First-principles data

Σ11(113) copper grain boundary containing an interstitial sulfur impurity at site 1 | LDA (SIESTA, on a learned potential's structure, basis: double-ζ polarised, mesh ang: 28, transmission mesh ang: 130) | specific resistance γ_R 1.041 fΩ m²
Mo Σ9(221) grain boundary | LDA (CP2K, unrelaxed, basis: double-ζ polarised, grid ry: 600, mesh ang: 24, reach ang: 12, transmission mesh ang: 130) | specific resistance γ_R 0.89 fΩ m²